First-principles data

Calculations on glassy Ti0.51Al0.31Zr0.18O1.85 with r2SCAN+rVV10 (remark: a learned potential made the glass) yield an average Born dynamical charge of aluminum of 3.22 e, an average Born dynamical charge of oxygen of -2.41 e, an average Born dynamical charge of titanium of 4.87 e and an average Born dynamical charge of zirconium of 5.32 e.